Computed values

Q: What does HSE06 on r2SCAN geometries give for Se-doped GaN (P63mc, 2.08% of N sites substituted, 9.2×10²⁰ cm⁻³) (neutral dopants arranged periodically, fixed undoped r2SCAN cell, without spin-orbit interaction) (remark: not checked against measurements)?
A: The Fermi-surface band velocity as a fraction of the undoped band's, corrected for folding by the dopant superlattice is 1.01, the unfolded-band spectral weight at k<sub>F</sub> is 94 %, the Se-derived fraction of the band at the Fermi level E<sub>F</sub> is 0.6 % and the projection of the pristine host band onto the atom the dopant replaces, at the Fermi surface is 1.4 %.

Task: estimate the r2SCAN on r2SCAN+rVV10 geometries result for a Cl atom (bonded to Mo, and to Al of the surface; one of 2 alike) of intact adsorbed MoOCl4 on bare, unpassivated (0001) surface of the α polymorph of Al<sub>2</sub>O<sub>3</sub> (coverage 0.73 × 10¹⁴ cm⁻²) (remark: partly dissociated, with a bond stretched by over 18%; a bond of the surface opens).
Answer: ground-state partial charge on Cl from Bader analysis -0.76 e, final-state Bader charge of Cl, including the core-hole charge 0.01 e, change in adsorbate Bader electron population from the ground state to the core-hole state (overestimates electron transfer) 0.18 and initial-state Cl 2p3/2 CLS range over like atoms (max − min) 0.23 eV

Q: What does a mean-field microkinetic model on RPBE//rev-vdW-DF2 (worse than guessing on published processes) give for Mo thermal ALD on Mo(110) with MoOCl<sub>4</sub> as the precursor and CO as the co-reactant (doses: 10 Pa for 2 s then 100 Pa for 10 s, with 5 s purges) (remark: this model missed its lab check; saturation is unsure, as dense layers rebuild the surface; no growth of Mo, with solid Mo4O11 favoured; that may be false, as this functional puts deposition too far uphill)?
A: The net growth per cycle (GPC) of Mo at 100 °C is 0.00 atoms/nm², the net growth per cycle (GPC) of Mo at 200 °C is 0.00 atoms/nm² and the net growth per cycle (GPC) of Mo at 300 °C is 0.00 atoms/nm².

Task: estimate the r²SCAN result for NiSi (Pnma) (MnP-type structure, axes b < a < c, in biaxial tension in (001), equal strains in the plane, free along its normal) (remark: not checked against measurements; not well converged with the k-mesh, so an early peak may not be real).
Answer: theoretical strength σ<sub>th</sub> under biaxial loading (first maximum of true stress vs. strain) 16.2 GPa, biaxial ε<sub>eng</sub> at σ<sub>peak</sub> 11.7 % and σ<sub>ideal</sub>/M<sub>biaxial</sub> 0.048

Q: What does r2SCAN with HSE06 band edges + a hydrogenic model with r2SCAN's band mass give for B on Si's site in 4H-SiC (P63mc) (on the 2b site with 4 C neighbours at a mean 1.89 Å) (remark: the host's gap may be too narrow; this method missed its lab check)?
A: The trap level E<sub>t</sub> − E<sub>v</sub> (0/-) is 0.15 eV and the trap depth E<sub>c</sub> − E<sub>t</sub> (0/-) is 2.99 eV.
In the lab, SiC (4H, P63mc) shows a defect level above the valence band of 280 meV (for B, acceptor, hexagonal site) and a defect level above the valence band of 300 meV (for B, acceptor, shallowest level).

Task: estimate the r2SCAN ΔSCF result for an O atom (neighbours Ga at 1.89 Å (which has 4 O), Zn at 2.02 Å (4 O), In at 2.27 Å (6 O), In at 2.35 Å (6 O)) in amorphous In-Ga-Zn oxide (In:Ga:Zn = 2:1:1) (defect-free, quenched sample 6) (remark: not checked against measurements; a learned potential made the glass).
Answer: ΔE<sub>B</sub>(O 1s) with respect to the pristine-film O average 0.01 eV

Q: What does RPBE//rev-vdW-DF2 give for Al(CH<sub>3</sub>)<sub>3</sub> on Al/Co-terminated CoAl(110) (remark: the same calculation in rev-vdW-DF2 missed its lab check; some starts fell apart, so it may be short-lived)?
A: The adsorption energy ΔE<sub>ads</sub> (exothermic negative) is -0.18 eV and the formation energy E<sub>f</sub> with respect to solid aluminum and gaseous CH<sub>4</sub> and H<sub>2</sub> is 1.93 eV.

Task: estimate the r2SCAN+rVV10 result for the reaction O-Hf(OMe)3* + H2O + H2O → O-Hf(OH)(OMe)2* + MeOH + H2O (co-reactant's ligand exchange; following O-H* + Hf(OMe)4 → O-Hf(OMe)3* + MeOH; the grafted Hf is bonded to one O and one OH of the surface) on OH-terminated α-cristobalite SiO<sub>2</sub>(101), 4.9 single SiOH/nm² (periodic surface cell, 1.63 nm²).
Answer: distance between H and O at the transition state, the shorter of two bonds the reaction forms 1.14 angstrom, distance between H and O at the transition state, the longer of two bonds the reaction forms 1.30 angstrom, transition-state interatomic distance of the Hf–O bond made in the reaction 2.20 angstrom, R(O-H) in the transition-state geometry, shorter of the two bonds broken 1.13 angstrom, TS bond length of the longer of the two O–H bonds that are cleaved 1.28 angstrom and R(Hf-O) in the transition-state geometry, bond broken 2.17 angstrom

Task: estimate the detailed balance with unit sticking on optB88-vdW//rev-vdW-DF2 result for CH<sub>2</sub>CO on Si-terminated MnP-type RhSi(011), axes b < a < c (remark: the same calculation in rev-vdW-DF2 missed its lab check on binding energies).
Answer: log10(k<sub>des</sub>/s⁻¹) at 200 °C 1.7, log10(k<sub>des</sub>/s⁻¹) at 300 °C 4.6 and log10(k<sub>des</sub>/s⁻¹) at 400 °C 6.6

Q: What does HSE06 give for an O vacancy with added 2 F near the interface of amorphous SiO2 on amorphous InGaZnO4 (model 2) (6.6 Å into the amorphous InGaZnO4 from interface 1) (remark: one site in one model; a nearby site is lower; a lower state of another sort isn't counted; a lower structure may be missing; not checked against measurements)?
A: The F binding energy, positive when bound, referenced to 2 separate F_i 7.0 Å into a-InGaZnO<sub>4</sub>, E<sub>F</sub> at the VBM of a-InGaZnO<sub>4</sub> is -2.30 eV and the E<sub>B</sub> (bound if positive) relative to 2 separate interstitial F atoms at 7.0 Å in a-InGaZnO<sub>4</sub>, for E<sub>F</sub> = E<sub>midgap</sub>(a-InGaZnO<sub>4</sub>) is 3.86 eV.

Task: estimate the PBEsol (partly with r2SCAN force constants) + T-matrix and Boltzmann transport result for Ti on B's site in zinc-blende BP (F-43m) (charge +1, Ti relaxed off the site, no free-carrier scattering, 1e20 defects/cm³) (remark: the same calculation in r2SCAN missed its lab check on dopants that give free carriers; from a small supercell, whose images affect the defect strongly).
Answer: mean phonon relaxation rate due to defect scattering at 1.5 THz 0.23 ns⁻¹, mean phonon relaxation rate due to defect scattering at 2 THz 0.77 ns⁻¹, mean phonon relaxation rate due to defect scattering at 3 THz 5.5 ns⁻¹, mean phonon relaxation rate due to defect scattering at 4 THz 46 ns⁻¹, mean phonon relaxation rate due to defect scattering at 6 THz 170 ns⁻¹ and mean phonon relaxation rate due to defect scattering at 8 THz 160 ns⁻¹

Task: estimate the r2SCAN+rVV10 result for antipolar o-HfO<sub>2</sub> (Pbca) with 9.38% Mg cation substitution compensated by 4.69% vacancies on the O sublattice (stress-free, Hf<sub>29</sub>Mg<sub>3</sub>O<sub>61</sub> SQS supercell, one configuration) (remark: not checked against measurements).
Answer: total energy relative to the ferroelectric orthorhombic phase (Pca21) -12.2 meV per formula unit

Task: estimate the r²SCAN result for interstitial N at the coincidence interface of Pnma NiSi(010) with Ta-terminated WC-type TaN(0001) (most stable interstitial site, solute density one per 1.42 nm², cells matched 5:19 at the surfaces, in-plane twist 7.4°, TaN strains 3.5% and -3%) (remark: not checked against measurements; an idealized interface, with no sites tried inside the TaN).
Answer: solute segregation energy from a bulk interstitial position in NiSi (negative for binding) -2.75 eV

Task: estimate the optB88-vdW//r2SCAN+rVV10 result for dicarbonyl(cyclopentadienyl)cobalt adsorbed on a full inhibitor layer of aniline (bound by aniline → C6H6N* + ½ H2; 1.9 per nm²) on bare Ru(0001) surface (simulation cell cross-section 1.57 nm²) (remark: not checked against measurements).
Answer: molecular E<sub>ads</sub>, negative for exothermic adsorption -2.62 eV

Q: What does r2SCAN ΔSCF on r2SCAN+rVV10 geometries give for an N atom (bonded to 2 C and Si) of intact adsorbed SiH3(NiPr2) on bare TiN(100) surface (coverage 0.86 × 10¹⁴ cm⁻²) (remark: its lab check passed, but had no case like this)?
A: The N 1s BE shift from the substrate line (initial-state part only) is 0.73 eV.

Q: What does GGA-PBEsol give for interstitial F in hcp Co (P63/mmc) (in the lowest form on its migration path) (remark: a rival form or path lies close; the same calculation in RPBE missed its lab check)?
A: The relaxation volume is 14.3 Å^3.